{"compound": "AlGaPBr", "system": "two-dimensional (2D) nanosheet", "method": "HSEsol", "remark": "doubtful: it includes the strain energy of another functional's geometry", "mixing enthalpy ΔH_mix with respect to Al2PBr and Ga2PBr in the same 2D structure [meV atom⁻¹]": 13.96}